DFT results

DFT-PBEsol gives manganese substituting for gallium (Mn_Ga) in gallium mononitride (charge -1, 5 unpaired electrons) a distance from Mn to N (the 4 nearest N) of 2.04 Å and a stretching force constant between Mn and N (the 4 nearest N) of 6.3 eV/Å².